First-principles data

crystal & space group & functional & density [g/cm³] & energy above competing phases [meV/atom] & cohesive energy [eV/atom] & expt. \\
\hline
vanadium sulfide VS & Cmcm, no. 63 & r2SCAN & 4.38 & -96 & 5.13 & VS (hexagonal, P63/mmc): density 4.89 g/cm³ (theoretical density) \\
Rb$_{2}$SbBrCl$_{4}$ & I4mm, no. 107 & r2SCAN+rVV10 & 3.31 & 29 & 3.02 & - \\